Calculated properties

At the r²SCAN level, Nb₃Sn deposited on CdSe(0001) shows a γ_int of 0.19 J m⁻².